First-principles data

[HSE06+D3] α-thallium: ΘD = 95.6 K; vs experiment: Debye temperature = 96 K (moderate-temperature value)
[r2SCANh] C15 HfZn2: ΘD = 363 K; vs experiment: Debye temperature = 289 K (cubic Laves, MgCu2 type, calorimetric, low-temperature heat capacity)